Simulation summary

Co2NbSc (space group P4/mmm)
functional: PBEsol+SOC
magnetic moment: 0.38 μ_B/atom